tetragonal CuEuSeF (space group P4/nmm), U: 5, valence: 2 | r2SCAN+U, with Eu²⁺ and U = 5 eV | r2SCAN+U energy of the highest occupied 4f state: -0.8 eV | bottom of the unoccupied 4f states (r2SCAN+U): 9.9 eV